Computed values

DD-PBE0 on HSE06 geometries run on diamond cubic Si, V_Si-O_i complex, charge +1, spin 1/2, about C2v symmetry, nucleus: Si with 4 Si at 2.33 to 2.38 Å, 2.33 Å from the atom with the most spin, mean of 2 alike (remark: the isotropic part lacks core polarization) finished: isotropic ²⁹Si hyperfine coupling a = 6.26 MHz, axial ²⁹Si hyperfine coupling b (A∥ = a + 2b) = 0.62 MHz